Simulation summary

InGaZnO4 in the amorphous state, In atom (neighbours O at 2.11, 2.17, 2.20, 2.32 and 2.40 Å; H at 1.82 Å; nearest metal Ga at 3.04 Å; 1.82 Å from the defect) at an O vacancy holding one H (charge -1; as H on metal; the missing O was bonded to 2 In and 1 Ga; nearest metals In at 1.9 Å, In at 2.5 Å, Ga at 3.1 Å, Ga at 3.7 Å and Ga at 3.8 Å)
functional: DFT-r2SCAN
remark: not checked against measurements; a learned potential made the glass; it may ionize in a larger cell; metals trap two of the electrons, and in HSE06 such forms are almost never as stable as charge +1; without the cell's charged background, about 0.2 eV higher per unit of positive charge; with the core hole its sign may differ
initial-state In 1s binding-energy shift (relative to its element's mean in the defect-free film): -0.27 eV
initial-state In 1s binding-energy shift (relative to the same atom without the defect): 0.23 eV